At the r2SCAN+U level, orthorhombic Ba2YV3O8 (Pmmm) shows a volume of 13 Å³ per atom.